Simulation summary

At the LAK level, Ag2AuCo [Pmm2, No. 25] (remark: doubtful) shows a mean Fermi velocity ⟨vF⟩ of 3.044 10⁵ m/s. According to rSCAN, In3Na [Pm-3m, No. 221] (at the lattice parameters of NaPb3) (remark: doubtful) has a mean Fermi velocity ⟨vF⟩ of 10.29 10⁵ m/s. According to DFT-PBE, AgFe3 [Pm-3m, No. 221] (remark: doubtful) has a mean Fermi velocity ⟨vF⟩ of 2.683 10⁵ m/s. At the r²SCAN+D3(BJ) level, SnAuAg2 [P3m1, No. 156] ((0001) biaxial strain, ε∥ = +1.5%, ε⊥ = 0) shows a mean Fermi velocity ⟨vF⟩ of 11.01 10⁵ m/s. According to DFT-PBE, Ag3Sb [P-6m2] (remark: doubtful) has a mean Fermi velocity ⟨vF⟩ of 9.846 10⁵ m/s. At the DFT-PBEsol level, NbTaAsP [Imm2, No. 44] (+1.5% equibiaxial strain in (001)) shows a mean Fermi velocity ⟨vF⟩ of 3.354 10⁵ m/s. According to DFT-PBEsol, YIn3 [Pm-3m] (on the lattice of YTl3) (remark: doubtful) has a mean Fermi velocity ⟨vF⟩ of 6.688 10⁵ m/s. At the DFT-PBE level, hcp magnesium metal (at 6 GPa) shows a mean Fermi velocity ⟨vF⟩ of 10.07 10⁵ m/s. According to WC, TiRuNiAl [P4mm] (remark: doubtful) has a mean Fermi velocity ⟨vF⟩ of 3.560 10⁵ m/s. At the DFT-r2SCAN level, Ga3Te [Fm-3m] (remark: doubtful) shows a mean Fermi velocity ⟨vF⟩ of 9.103 10⁵ m/s. At the PBE+D2 level, LiPd2Mn [Fm-3m, No. 225] (at the lattice parameters of MnPd2Sb) (remark: doubtful) shows a mean Fermi velocity ⟨vF⟩ of 7.227 10⁵ m/s. According to DFT-r2SCAN, ordered Zr0.5Ti0.5Si [Cmmm, No. 65] (remark: doubtful) has a mean Fermi velocity ⟨vF⟩ of 4.208 10⁵ m/s. According to DFT-PBE, PdMg [P4/mmm] (remark: doubtful) has a mean Fermi velocity ⟨vF⟩ of 6.965 10⁵ m/s. According to rev-vdW-DF2, Ge2C [I4/mmm, No. 139] has a mean Fermi velocity ⟨vF⟩ of 8.697 10⁵ m/s. According to DFT-PBEsol, Zn3Au [R-3m, No. 166] (remark: doubtful) has a mean Fermi velocity ⟨vF⟩ of 10.81 10⁵ m/s. At the DFT (LDA) level, ordered Si0.5Ge0.5 [P63/mmc, No. 194] shows a mean Fermi velocity ⟨vF⟩ of 11.60 10⁵ m/s.